hydroxylated α-Al2O3(0001) (15.3 bridging OH/nm²), band of the bend of OH bonded to two Al (the 3rd highest in wavenumber of 4 such; one mode per cell) at the reacting site after the step O-H* + Si(nPr)Cl3 → O-Si(nPr)Cl2* + HCl, A_cell = 1.4 nm² by GGA-PBEsol (remark: such values missed their lab check in r2SCAN+rVV10; the product may have lower forms) -> harmonic normal-mode frequency 821 cm⁻¹
dissociation of adsorbed CH3CH2OH into adsorbed CH3CHOH and H on CH2CHCH2-precovered Mo(110) (2.7 CH2CHCH2 per nm²), lateral cell area: 1.12 nm² by optB88-vdW//rev-vdW-DF2 (remark: the same calculation in rev-vdW-DF2 missed its lab check on clean surfaces' barriers) -> activation energy from the adsorbed reactant 0.76 eV, E_TS − E(separately adsorbed products) 1.01 eV, coverage-induced shift of the transition-state energy from its clean-surface value, both relative to the gas phase 0.22 eV
tetragonal Ta2Si in I4/mcm, tetragonal, freestanding 0.41 nm thick membrane with (100) surface orientation, made, 4 atomic layers, Si-terminated on both sides, T = 300 K, transport along [001] by PBEsol + non-self-consistent spin-orbit coupling on rescaled r2SCAN geometries (remark: not checked against measurements) -> conductance per unit width in the ballistic limit 4.23 G₀/nm, Sharvin conductance per unit cross section G_Sh/A 0.801 ×10¹⁵ S/m², ratio of ballistic conductance per cross-sectional area to that of the bulk 2.47, σ/σ_bulk (same constant τ) 2.34
Mn diffusion along the Σ5 (310)[001] symmetric tilt grain boundary in fcc Cu by r²SCAN (remark: this method missed its lab check) -> Mn_Cu–V_Cu pair migration barrier along [001] 1.06 eV, Mn_Cu–V_Cu pair migration barrier along [1-30] 1.11 eV, barrier to manganese migration by an interstitial or interstitialcy mechanism along [001] 1.14 eV, barrier to manganese migration by an interstitial or interstitialcy mechanism along [1-30] 1.31 eV
hexagonal TaN in P-62m, hexagonal, In_Ta center, most favorable crystallographically distinct site by r²SCAN (remark: not checked against measurements; may not be converged with the cell's size) -> heat of solution of indium (references: bulk In and bulk Ta) 4.07 eV
Si0.5Ge0.5(100)-2×1 with one H saturating the dangling bond of each dimer atom, etch step (*Ge)(*Si)Ge(OH)2 + H2O(g) + H2O(g) → (*Ge)Ge(OH)3 + *SiH + H2O(g) (H2O breaking the Ge-Si back bond, with a second H2O as the proton's relay; once the site has reacted with 1 H2O), the Ge whose 2.40 Å bond is severed, initially bonded to O (1.79, 1.80 Å), Si (2.40 Å) and Ge (2.44 Å), simulation cell of 1.22 nm² by r2SCAN+rVV10 (remark: its k-points omit Γ, so the gap may be too wide; one random arrangement of the alloy) -> E_LUMO of the reacted slab (E_vac = 0, any gas product removed) -3.44 eV
α-cristobalite SiO2(101) with 4.9 Q³ silanols/nm², C atom (in C2H7GaN; bonded to 2 H, C and Ga) of the adsorbed product of the step O-GaEt2* + NH3 → O-GaEt(NH2)* + C2H6 (earlier: GaEt3 binds at O-H and loses Et as C2H6), 0.61 nm⁻² coverage by r2SCAN on r2SCAN+rVV10 geometries (remark: the product may have lower forms) -> Bader atomic charge q(C) in the electronic ground state -0.34 e, final-state Bader charge of C, including the core-hole charge -1.17 e, screening electrons gained by the adsorbate with the core hole (Bader count, which overstates charge transfer) 0.14
amorphous In-Ga-Zn oxide (In:Ga:Zn = 1:2:1), O atom (neighbours Ga at 1.93 Å (which has 3 O), In at 2.15 Å (6 O), In at 2.22 Å (5 O); 2.9 Å from the defect) at an O vacancy holding one H (charge 0; as H on metal; the missing O was bonded to 1 In, 2 Ga and 1 Zn; nearest metals Ga at 1.8 Å, In at 1.9 Å, Zn at 2.6 Å, Ga at 2.6 Å and In at 3.6 Å) by LAK on r2SCAN geometries (remark: a learned potential made the glass; this form is never the stable one in HSE06) -> integrated s spin density within the atom's PAW sphere 0.007 electrons, p-projected spin density integrated over the atomic PAW sphere 0.076 electrons
reaction Si(NH2)2(OSiH3)(NHSiH3) + H2O2 → SiH3(NH2) + Si(NH2)2(OOH)(OSiH3) in aqueous solution, solutes in molecular (undissociated) form, 1 M in pure water, implicit solvation only by r2SCAN-D4/SMD//B3LYP-D4 (remark: checked against only a few measurements) -> reaction Gibbs energy Δ_rG at 25 °C -23.8 kJ/mol
Sn-O bond breaking by H3PO4(aq) in SnO2 modeled as a Sn(OH)2F-OSn(OH)3 cluster, with 3 extra explicit water molecules and 1 M etchant, route where the new group first attaches to the metal by ωB97M-V/SMD//B3LYP-D4 (remark: this method missed its lab check; no saddle was found, so a constrained structure stands in for it; includes the metal's uptake of water; the metal may hold too few waters; forms with a further bridge, which can be much lower, were left out) -> Gibbs free energy ΔG at 25 °C of the second transition state, in which the Sn–O bond breaks and H is transferred, referenced to infinitely separated reactants -75.2 kJ/mol
cubic diamond (C), C_i center, total magnetic moment 1 μB for q = -1 and 0 μB for q = -2, metastable configuration at q = -1 by HISS (remark: such barriers missed their lab check, and real ones can be far lower) -> ΔE_b for electron capture, q = -1 (classical, from potential energy curves along the configuration coordinate) 0.68 eV, non-radiative electron-capture barrier by Marcus theory, starting from charge state -1 0.63 eV
the aqueous cleavage of the Sn-O bond of Sn(OH)F2-OSn(OH)3 (a cluster model of SnO2) by OH⁻, 3 further explicit waters, etchant at 1 mol/L, hydrolysis by PBE0-D3(BJ)/SMD//B3LYP-D4 (remark: this method missed its lab check; the change with temperature is unreliable; the metal has fewer neighbors than in many solids, so may react far more easily than its film; the metal may hold too few waters; ωB97M-V's barriers on metals are below measured ones; forms with a further bridge, which can be much lower, were left out) -> log₁₀(k_TST/s⁻¹) per bond (80 °C, [etchant] = 1 M) 5.2
gaseous Mo(CO)3(CNMe), name: tricarbonyl(methyl isocyanide)molybdenum by binary-encounter-Bethe (BEB) theory on G0W0 levels//ωB97X-D3(BJ) (remark: not checked against measurements) -> k_ion (Maxwellian electrons, k_BT = 2 eV) 1.7e-15 m³/s, k_ion (Maxwellian electrons, k_BT = 3 eV) 8.8e-15 m³/s, k_ion (Maxwellian electrons, k_BT = 5 eV) 4.1e-14 m³/s, k_ion (Maxwellian electrons, k_BT = 10 eV) 1.8e-13 m³/s
MgO, Tc_Mg center, M_tot = 2 μ_B at q = +1, M_tot = 1 μ_B at q = 0 by DD-r2SCAN (remark: such values missed their lab check) -> vertical emission energy for radiative electron capture at charge state +1 2.11 eV, vertical optical ionization energy, electron to the conduction band, initial charge state 0 4.67 eV, vertical emission energy for radiative capture of a hole by the defect in charge state 0 3.95 eV, vertical photoionisation energy for hole release from charge state +1 6.51 eV
β-Si3N4, B_Si-Si_N associate, 3-coordinate N site, mean N–Si bond length 1.74 Å, spin-only moments 1 μB (charge -1) and 0 μB (charge -2), charge -1 in a higher-lying local minimum by HISS + one-dimensional multiphonon theory with HSE06 coupling (remark: one charge is never the lowest (negative U); the same atoms are lower as another defect; such values missed their lab check badly, and real capture can be far faster) -> electron capture cross-section σ_n at 300 K via direct multiphonon emission, defect charge q = -1 before capture 5.6e-23 cm²
an Al vacancy near the interface of Si3N4 on the polar faces of Al0.25Ga0.75N, 3.9 Å into the Al0.25Ga0.75N from interface 2, the N face, (000-1), of Al0.25Ga0.75N against Si3N4, at a site bonded to 4 N by HISS (remark: one site in one model; the defect moves or rebonds away from this site; the same calculation in HSE06 missed its lab check) -> (+3/+1) charge transition level above the VBM of Al0.25Ga0.75N 1.16 eV